First-principles data

Formula & Space group & Functional & Refractive index at 589 nm (across c) & Refractive index at 589 nm (along c) \\
\hline
hexagonal Dy$_{3}$CoGaSe$_{7}$ & P6$_{3}$ & r2SCAN shifted to the HSE06 gap & 2.83 & 2.99 \\